Simulation summary

| Crystal | Space group | System | Theory | Atomic volume [A^3/atom] |
|---|---|---|---|---|
| BaVNiP2 | I-4m2 | under biaxial strain of +0.8% in the (110) plane | PBEsol | 18.9 |